| crystal | system | method | remark | result |
|---|---|---|---|---|
| InAs (F-43m) with a substitutional phosphorus concentration of 1.1×10²¹ cm⁻³ (6.25% of the arsenic sublattice) | periodic array of neutral dopants, at the undoped r2SCAN+rVV10 lattice, no spin-orbit coupling | HSE06 on r2SCAN geometries | not checked against measurements | number of free carriers per dopant atom in the host bands 0.00; calculated band gap of the pristine host 0.377 eV; calculated bandgap from the top of the filled bands to the bottom of the empty bands in the doped cell, on the sampled k-mesh 0.399 eV |
| 4H-SiC (P63mc) with Al on 2.08% of the C sites (1.0×10²¹ cm⁻³) | periodic array of neutral dopants, site beside 4 Si (hexagonal), at the undoped r2SCAN lattice, site symmetry 3m, no spin-orbit coupling | TASK on r2SCAN geometries | not checked against measurements; another form is close in energy, and other methods may prefer it; one dopant per cell can't show mixed charge states | number of free carriers per dopant atom in the host bands 0.00 |
| SiC (polytype 3C, space group F-43m, dopant Al, C-site dopant occupancy 3.7%, concentration 1.8×10²¹ cm⁻³) | periodic array of neutral dopants, at the undoped r2SCAN lattice, no spin-orbit coupling | HSE06 on r2SCAN geometries | not checked against measurements; one dopant per cell can't show mixed charge states | number of free carriers per dopant atom in the host bands 0.00 |
| R3m-structured InGaZnO₄ with 4.9×10²⁰ Al atoms per cubic centimeter in place of 4% of its Ga atoms | crystal with Ga and Zn in separate layers, periodic array of neutral dopants, at the undoped r2SCAN lattice, no spin-orbit coupling | LAK on r2SCAN geometries | not checked against measurements | number of free carriers per dopant atom in the host bands 0.00 |
| Si3Ge (P-4m2) with N on 2.08% of the Si sites (7.5×10²⁰ cm⁻³) | ordered alloy, periodic array of neutral dopants, site beside 4 Si, at the undoped r2SCAN lattice, site symmetry m, no spin-orbit coupling | r2SCAN | not checked against measurements; one dopant per cell can't show mixed charge states | number of free carriers per dopant atom in the host bands 0.00 |
| In₂O₃:Lu (Ia-3, [Lu] = 9.5×10²⁰ cm⁻³, 3.12% of In sites) | periodic array of neutral dopants, site beside 6 O, at the undoped r2SCAN lattice, site symmetry 2, no spin-orbit coupling | TASK on r2SCAN geometries | not checked against measurements; another form is close in energy, and other methods may prefer it | number of free carriers per dopant atom in the host bands 0.00 |
| InAs (F-43m) with a substitutional thallium concentration of 1.1×10²¹ cm⁻³ (6.25% of the indium sublattice) | periodic array of neutral dopants, at the undoped r2SCAN+rVV10 lattice, no spin-orbit coupling | HSE06 on r2SCAN geometries | not checked against measurements | number of free carriers per dopant atom in the host bands 0.00; calculated band gap of the pristine host 0.377 eV; calculated bandgap from the top of the filled bands to the bottom of the empty bands in the doped cell, on the sampled k-mesh 0.277 eV |
| SiC (polytype 3C, space group F-43m, dopant In, C-site dopant occupancy 3.7%, concentration 1.8×10²¹ cm⁻³) | periodic array of neutral dopants, at the undoped r2SCAN lattice, no spin-orbit coupling | LAK on r2SCAN geometries | not checked against measurements; one dopant per cell can't show mixed charge states | number of free carriers per dopant atom in the host bands 0.00 |
| β-Ga2O3 (C2/m) with Sc on 8.33% of the Ga sites (3.2×10²¹ cm⁻³) | periodic array of neutral dopants, site beside 6 O, at the undoped r2SCAN lattice, no spin-orbit coupling | TASK on r2SCAN geometries | not checked against measurements | number of free carriers per dopant atom in the host bands 0.00 |
| SnO₂:Se (P42/mnm, 2.08% of the O sublattice, [Se] = 1.1×10²¹ cm⁻³) | periodic array of neutral dopants, at the undoped r2SCAN lattice, site symmetry m, no spin-orbit coupling | r2SCAN | not checked against measurements; another form is close in energy, and other methods may prefer it | number of free carriers per dopant atom in the host bands 0.00 |
| P42/mnm phase of SnO₂ in which silicon substitutes for 3.12% of the tin atoms (8.6×10²⁰ dopants per cm³) | periodic array of neutral dopants, at the undoped r2SCAN lattice, no spin-orbit coupling | r2SCAN | not checked against measurements | number of free carriers per dopant atom in the host bands 0.00 |
| c-Ge (Fd-3m) at a substitutional Si doping level of 3.4×10²⁰ cm⁻³ (atomic fraction 0.781%) | periodic array of neutral dopants, at the undoped r2SCAN lattice, no spin-orbit coupling, conduction band edge taken at L | r2SCAN | not checked against measurements | number of free carriers per dopant atom in the host bands 0.00 |
| InGaZnO4 (R3m) with Mg on 6.25% of the Zn sites (7.7×10²⁰ cm⁻³) | crystal with Ga and Zn in separate layers, periodic array of neutral dopants, at the undoped r2SCAN lattice, no spin-orbit coupling | TASK on r2SCAN geometries | not checked against measurements | number of free carriers per dopant atom in the host bands 0.00 |
| hexagonal SiC (4H, P6₃mc) with 1.0×10²¹ Te atoms/cm³ occupying 2.08% of the Si positions | periodic array of neutral dopants, site beside 4 C (hexagonal), at the undoped r2SCAN lattice, site symmetry 3m, no spin-orbit coupling | r2SCAN | not checked against measurements; another form is close in energy, and other methods may prefer it; one dopant per cell can't show mixed charge states | number of free carriers per dopant atom in the host bands 0.00 |
| 4H-SiC (P63mc) at a substitutional Sn doping level of 7.6×10²⁰/cm³ (1.56% of Si lattice sites) | periodic array of neutral dopants, site beside 4 C (hexagonal), at the undoped r2SCAN lattice, site symmetry 3m, no spin-orbit coupling | LAK on r2SCAN geometries | not checked against measurements; another form is close in energy, and other methods may prefer it | number of free carriers per dopant atom in the host bands 0.00 |
| N-substituted 3C-SiC (F-43m, 0.926% of the Si sublattice, dopant concentration 4.5×10²⁰ cm⁻³) | periodic array of neutral dopants, at the undoped r2SCAN lattice, site symmetry 3m, no spin-orbit coupling | TASK on r2SCAN geometries | not checked against measurements; one dopant per cell can't show mixed charge states | number of free carriers per dopant atom in the host bands 0.00 |
| ZnO (P63mc) at a doping level of 1.2×10²¹ cm⁻³ (2.78% substitution of O by Se) | periodic array of neutral dopants, at the undoped r2SCAN lattice, no spin-orbit coupling | TASK on r2SCAN geometries | not checked against measurements | number of free carriers per dopant atom in the host bands 0.00 |
| InGaZnO4 (R3m) with Be on 25% of the Zn sites (3.1×10²¹ cm⁻³) | crystal with Ga and Zn in separate layers, periodic array of neutral dopants, at the undoped r2SCAN lattice, no spin-orbit coupling | HSE06 on r2SCAN geometries | not checked against measurements | number of free carriers per dopant atom in the host bands 0.00; calculated band gap of the pristine host 2.996 eV; calculated bandgap from the top of the filled bands to the bottom of the empty bands in the doped cell, on the sampled k-mesh 3.085 eV |
| Si3Ge (P-4m2) with Sn on 2.08% of the Si sites (7.5×10²⁰ cm⁻³) | ordered alloy, periodic array of neutral dopants, site beside 2 Si and 2 Ge, at the undoped r2SCAN lattice, site symmetry mm2, no spin-orbit coupling | LAK on r2SCAN geometries | not checked against measurements; another form is close in energy, and other methods may prefer it | number of free carriers per dopant atom in the host bands 0.00 |
| Si₃Ge (space group P-4m2) in which Sn replaces 1.56% of the Ge atoms (1.9×10²⁰ cm⁻³) | ordered alloy, periodic array of neutral dopants, at the undoped r2SCAN lattice, no spin-orbit coupling | LAK on r2SCAN geometries | not checked against measurements | number of free carriers per dopant atom in the host bands 0.00 |
| Si (Fd-3m) with C on 0.781% of the Si sites (3.9×10²⁰ cm⁻³) | periodic array of neutral dopants, at the undoped r2SCAN lattice, no spin-orbit coupling | LAK on r2SCAN geometries | not checked against measurements | number of free carriers per dopant atom in the host bands 0.00 |
| Ce-doped InGaZnO₄ (R3m, 25% of In sites substituted, 3.1×10²¹ cm⁻³) | crystal with Ga and Zn in separate layers, periodic array of neutral dopants, at the undoped r2SCAN lattice, no spin-orbit coupling | HSE06 on r2SCAN geometries | not checked against measurements; one dopant per cell can't show mixed charge states | number of free carriers per dopant atom in the host bands 0.00 |
| In2O3 (Ia-3) with Ga on 6.25% of the In sites (1.9×10²¹ cm⁻³) | periodic array of neutral dopants, site beside 6 O, at the undoped r2SCAN lattice, site symmetry -3, no spin-orbit coupling | LAK on r2SCAN geometries | not checked against measurements; another form is close in energy, and other methods may prefer it | number of free carriers per dopant atom in the host bands 0.00 |
| β-phase Ga₂O₃ (C2/m) at a doping level of 3.2×10²¹ cm⁻³ (In substituting for 8.33% of the Ga atoms) | periodic array of neutral dopants, site beside 6 O, at the undoped r2SCAN lattice, no spin-orbit coupling | HSE06 on r2SCAN geometries | not checked against measurements | number of free carriers per dopant atom in the host bands 0.00; calculated band gap of the pristine host 4.151 eV; calculated bandgap from the top of the filled bands to the bottom of the empty bands in the doped cell, on the sampled k-mesh 4.195 eV |
| Al-doped InGaZnO₄ (R3m, 25% of Ga sites substituted, 3.1×10²¹ cm⁻³) | crystal with Ga and Zn in separate layers, periodic array of neutral dopants, at the undoped r2SCAN lattice, no spin-orbit coupling | LAK on r2SCAN geometries | not checked against measurements | number of free carriers per dopant atom in the host bands 0.00 |
| Sc-doped InGaZnO₄ (R3m, 25% of In sites substituted, 3.1×10²¹ cm⁻³) | crystal with Ga and Zn in separate layers, periodic array of neutral dopants, at the undoped r2SCAN lattice, no spin-orbit coupling | LAK on r2SCAN geometries | not checked against measurements | number of free carriers per dopant atom in the host bands 0.00 |
| N-substituted 3C-SiC (F-43m, 1.56% of the Si sublattice, dopant concentration 7.6×10²⁰ cm⁻³) | periodic array of neutral dopants, at the undoped r2SCAN lattice, site symmetry 3m, no spin-orbit coupling | TASK on r2SCAN geometries | not checked against measurements; one dopant per cell can't show mixed charge states | number of free carriers per dopant atom in the host bands 0.00 |
| β-Ga2O3 (C2/m) with Sc on 1.67% of the Ga sites (6.3×10²⁰ cm⁻³) | periodic array of neutral dopants, site beside 6 O, at the undoped r2SCAN lattice, no spin-orbit coupling | LAK on r2SCAN geometries | not checked against measurements | number of free carriers per dopant atom in the host bands 0.00 |
| InGaZnO4 (R3m) with Tl on 11.1% of the Ga sites (1.4×10²¹ cm⁻³) | crystal with Ga and Zn in separate layers, periodic array of neutral dopants, at the undoped r2SCAN lattice, no spin-orbit coupling | LAK on r2SCAN geometries | not checked against measurements | number of free carriers per dopant atom in the host bands 0.00 |
| InP (F-43m) with Bi replacing 1.56% of the P atoms (3.1×10²⁰ cm⁻³) | periodic array of neutral dopants, at the undoped r2SCAN+rVV10 lattice, no spin-orbit coupling | TASK on r2SCAN geometries | not checked against measurements | number of free carriers per dopant atom in the host bands 0.00 |
| ZnO (P63mc) at a doping level of 1.2×10²¹ cm⁻³ (2.78% substitution of Zn by Sn) | periodic array of neutral dopants, at the undoped r2SCAN lattice, no spin-orbit coupling | LAK on r2SCAN geometries | not checked against measurements; one dopant per cell can't show mixed charge states | number of free carriers per dopant atom in the host bands 0.00 |
| GaN (P63mc) with Ge on 2.08% of the N sites (9.2×10²⁰ cm⁻³) | periodic array of neutral dopants, at the undoped r2SCAN lattice, no spin-orbit coupling | TASK on r2SCAN geometries | not checked against measurements; one dopant per cell can't show mixed charge states | number of free carriers per dopant atom in the host bands 0.00 |